First-principles data

crystal & system & functional & remark & surface-normal component of the infrared intensity per cell [km/mol] \\
\hline
H/Si(001)-(2×1) (fully covered apart from the reacting sites) & band of the antisymmetric deformation of GeH3 bonded to Ge (mixed with the antisymmetric deformation of GeH3 bonded to Si; 2 modes per cell) at the reacting site after the step Ge2H6(g) → GeH3* + GeH3* (at the two atoms of one dimer (bare Si and bare Ge)), 2.4 nm² cell & PBEsol & not checked against measurements; the product may have lower forms & 0.4 \\
hydroxylated m-HfO$_2$(001) surface at a bridging OH coverage of 7.6 nm⁻² & band of the bend of OH bonded to two Hf (the 4th highest in wavenumber of 4 such; one mode per cell) at the reacting site after the step O-H* + MoO2Cl2 → O-MoO2Cl* + HCl, 1.1 nm² cell & r²SCAN+rVV10 & not checked against measurements; the product may have lower forms & 18 \\
amorphous InGaZnO$_4$ with a surface OH density of 6.9 nm⁻² & band of the antisymmetric Si-O stretch of O bonded to Ga and Si (one mode per cell) at the reacting site after the step O-H* + O-Si(SiCl3)Cl2* → (O)2Si(SiCl3)Cl* + HCl (earlier: Si2Cl6 binds at O-H and loses Cl as HCl; SiCl3 = trichlorosilyl), 1.2 nm² cell & PBEsol & not checked against measurements; one small patch, and a learned potential made the glass; another conformer than in r2SCAN+rVV10; a dipole slope is far from the other methods'; the product may have lower forms & 6.1 \\
(10$\bar{1}$0) surface of α-quartz SiO$_2$ bearing 7.6 vicinal silanols per nm² & band of the Si-O stretch of OH bonded to Si (one mode per cell) at the reacting site before the step O-H* + SiMe3(NMe2) → O-SiMe3* + HNMe2, 1.3 nm² cell & rev-vdW-DF2 & not checked against measurements; less sure, as it couples to atoms that were held & 40 \\
a-Si$_3$N$_4$ surface (4.3 NH$_2$ nm⁻², 4.3 NH nm⁻²) & band of the bend of NH bonded to Hf and Si (one mode per cell) at the reacting site after the step N-H* + Hf(NMe2)4 → N-Hf(NMe2)3* + HNMe2, 1.2 nm² cell & r²SCAN+rVV10 & not checked against measurements; one small patch, and a learned potential made the glass; the product may have lower forms & 35 \\
TiN(111), with a full layer of NH in the places of the next N & band of the antisymmetric Mo-O stretch of O bonded to Mo (one mode per cell) at the reacting site after the step N-H* + MoO2Cl2 → N-MoO2Cl* + HCl, 0.9 nm² cell & r²SCAN+rVV10 & not checked against measurements; an idealized termination; the product may have lower forms & 0.0 \\
bare (0001)-oriented Ru & band of the bend of CH bonded to two C and Ru (mixed with the C-C stretch of CH bonded to two C and Ru; the 4th highest in wavenumber of 6 such; 2 modes per cell) at the reacting site after the step RuCp2 → C10H9Ru* + H* (RuCp2 dissociates at a C-H bond of a ring), 1.0 nm² cell & rev-vdW-DF2 & not checked against measurements; the product may have lower forms & 2.6 \\
GaN(10$\bar{1}$0) fully covered with Ga–OH and N–H groups (one adsorbate per top-layer Ga or N) & band of the torsion of OH bonded to Ga (5 modes per cell), 1.0 nm² cell & r²SCAN+rVV10 & not checked against measurements & 4.5 \\